First-principles data

Compound  Symmetry  Case  Theory  Electronic DOS in a window of about ±0.4 eV centered on the Fermi energy [states/eV per atom]
tetragonal Ir3Si  No. 140  Mg(Ir) (13-fold site), 1 out of 24  GGA-PBEsol  0.574